Cs2 F6 Hg1 [P63mc] was studied in DFT-r2SCAN, where its electron mass (in the ab plane) equals 13 m_e.
Within r2SCAN+rVV10, Br1 I1 Pd1 [P21/c] is found to have an electron mass (at 7° from [101]) of 0.48 m_e, an electron mass (along b) of 0.67 m_e and an electron mass (at 9° from [10−1]) of 2.4 m_e.
Rb2 S4 Sr1 Zn2 [C2/m] was studied in r2SCAN+rVV10, where its electron mass (along b) equals 0.26 m_e, its electron mass (at 19° from a) equals 0.33 m_e and its electron mass (at 19° from the normal to the ab plane) equals 0.36 m_e.
F1 Hg1 I1 [P21/m] was studied in r2SCAN+rVV10, where its electron mass (along b) equals 0.18 m_e, its electron mass (at 19° from c) equals 0.23 m_e and its electron mass (at 19° from the normal to the bc plane) equals 0.47 m_e.
Within DFT-r2SCAN, N7 Si4 Sr1 Yb1 [P63mc] is found to have an electron mass (in the ab plane) of 7.0 m_e and an electron mass (along c) of 27 m_e.
Within DFT-r2SCAN, Ba6 F26 Zn7 [C2/m] is found to have an electron mass (along b) of 0.53 m_e, an electron mass (at 20° from the normal to the bc plane) of 0.56 m_e and an electron mass (at 20° from c) of 0.57 m_e.
Ac1 Al3 Ca1 O7 [P21] was studied in DFT-r2SCAN, where its electron mass (at 23° from [101]) equals 0.42 m_e, its electron mass (along b) equals 0.44 m_e and its electron mass (along [10−1]) equals 0.47 m_e.
Within r2SCAN+rVV10, As1 H1 Na1 Rb1 [P3m1] is found to have an electron mass (in the ab plane) of 0.22 m_e and an electron mass (along c) of 0.42 m_e.